First-principles data

At the r²SCAN level, orthorhombic ZrCo6Zn5 (No. 65) shows a total magnetic moment per atom of 0.00 μ_B/atom.

According to r2SCAN+rVV10, orthorhombic Cs3LuAs2 (No. 72) has a per-atom electron population of the occupied Cs(5p) states of 5.9, an occupied Cs 5p band centre relative to the VBM of -9.81 eV, a per-atom electron population of the occupied Lu(5d) states of 2.0, a per-atom electron population of the occupied Lu(4f) states of 14, an occupied Lu 4f band centre relative to the VBM of -4.45 eV and a per-atom electron population of the occupied As(4s) states of 1.7.

According to r²SCAN, orthorhombic Ni5ZnGa2 (No. 65) has a real dielectric function ε_1(633 nm) of -11 and an ε_2 at 633 nm of 18.

According to r²SCAN, tetragonal LuNiOsSi2 (No. 119) has a per-atom electron population of the occupied Os(5d) states of 7.3, an Os 5d-band center vs. E_F (occupied states) of -3.26 eV, a per-atom electron population of the occupied Si(3p) states of 2.9 and a Si 3p-band center vs. E_F (occupied states) of -4.34 eV.

At the r²SCAN level, PdAu4Zn (C2/m) shows a per-atom electron population of the occupied Pd(4d) states of 9.5, a Pd 4d-band center vs. E_F (occupied states) of -2.43 eV, a per-atom electron population of the occupied Au(5d) states of 9.8, an Au 5d-band center vs. E_F (occupied states) of -4.51 eV, a per-atom electron population of the occupied Zn(3d) states of 10 and a Zn 3d-band center vs. E_F (occupied states) of -7.66 eV.

According to r²SCAN, Sn-119 Mossbauer data on ferroelectric Sn2P2S6 has an average Mössbauer isomer shift (IS) referenced to CaSnO3 or SnO2 of 3.77 mm/s.

At the r²SCAN level, rhombohedral Li2YNpO6 (No. 148) shows a hull distance of 62 meV per atom, a cohesive energy per atom of 5.74 eV/atom, a mass per unit volume of 5.79 g/cm3 and a formation energy with SOC of -2.915 eV/atom.

At the r2SCAN+U shifted to the HSE06 gap level, ZnAlCrO4 (Imma) shows a refractive index along the a axis at 589 nm of 1.91, a real part of the refractive index for E ∥ b at 589 nm of 1.96 and a n (E ∥ c, λ = 589 nm) of 1.94.

According to r²SCAN, orthorhombic MnBAsO (No. 26) has a mass per unit volume of 4.40 g/cm3.

At the r²SCAN level, orthorhombic Y3RhPt2 (No. 65) shows an unscreened Drude ħω_p of 6.07 eV, a lowest principal unscreened plasma frequency of 5.99 eV, a lowest-energy plasmon of 10.70 eV, a plasmonic figure of merit −ε′/ε″ at 633 nm of 0.48, a fraction of incident sunlight absorbed by an opaque specimen of 38 % and a visible light transmittance of a 10 nm film of 42 %.

At the r²SCAN level, tetragonal YMnAl5 (No. 123) shows a shear modulus of 63.8 GPa, a Young's modulus of 151 GPa, a Poisson's ratio of 0.19, a mass per unit volume of 3.64 g/cm3, an incompressibility K of 79.7 GPa and a Ranganathan–Ostoja-Starzewski anisotropy index of 0.14.

At the HSE06 level, rhombohedral KLi6UO6 (No. 166) shows a calculated E_g^dir of 4.14 eV.

According to r²SCAN, monoclinic CaBiO2F (No. 11) has a hydrostatic pressure coefficient of the energy gap of -68.9 meV/GPa, a calculated bandgap volume deformation potential α_V of 2.83 eV, a calculated direct-gap volume deformation potential a_V of -0.44 eV and an incompressibility K of 41.1 GPa.

According to r²SCAN, orthorhombic Sc8IrAl2 (No. 71) has a g(E_F) of 0.78 per eV per atom.

According to r²SCAN, tetragonal MnPd2Pt9 (No. 123) has an incompressibility K of 240 GPa.

At the r2SCAN+rVV10 level, MgSc2Te4 (Fd-3m) shows a bulk modulus divided by modulus of rigidity of 3.01, a longitudinal speed of sound of 3.86 km/s, a transverse sound velocity of 1.86 km/s, an average elastic wave velocity v_m of 2.09 km/s, a Debye characteristic temperature of 197 K and a glass limit of κ_lat of 0.42 W/m-K.